First-principles data

Rb2LiY4CuTa8O28 (C2), (100) surface by HSE06, as a correction to r2SCAN => IP (HSE06, most stable facet) 3.81 eV, E_vac − EC (HSE06) 0.56 eV